- Mn2Rh3As in P-3m1, on the lattice of Mn2Rh3Sb: vdW-DF-C09 net magnetic moment 1.61 μB/atom